crystal, symmetry, method, result
rubidium perbromate, Pnma, r2SCAN, bulk over shear modulus 2.34; longitudinal sound speed 2.78 km/s; transverse sound speed 1.45 km/s; mean sound speed 1.62 km/s; Debye temperature 184 K; minimum lattice thermal conductivity 0.46 W/(m K)
InBa₂AsO, P2₁/m, r2SCAN+rVV10 shifted to the HSE06 gap, calculated onset above band gap 0.21 eV; onset of direct absorption at 10 per μm 1.70 eV; direct absorption at 589 nm 17 per μm; efficiency of an ideal solar cell 0.5 μm thick by direct absorption 25.4 %
GdCaLiS₃, C2/m, r2SCAN, electron effective mass 0.45 electron masses
Ni₁₂EuB₆, R3̄m, r2SCAN, states at the Fermi level 0.54 per eV per atom
Ba4AlBi4, P42/nmc, r2SCAN+rVV10, states at the Fermi level per eV per atom of its element (Ba 5d) 0.23; states at the Fermi level per eV per atom of its element (Al 3p) 0.011; states at the Fermi level per eV per atom of its element (Bi 6s) 0.005; states at the Fermi level per eV per atom of its element (Bi 6p) 1.06
AuKBrCl₂, C2/m, r2SCAN+rVV10, electron mass (along c) 0.30 m_e; electron mass (along b) 0.61 m_e
Am₂KCl₈, P1̄, r2SCAN+rVV10, formation energy -2.15 eV per atom
Na2CeTiS4, P2/m, r2SCAN, resistivity times mean free path along worst axis 498 ×10⁻¹⁶ Ω m²; spin polarisation of current 100 %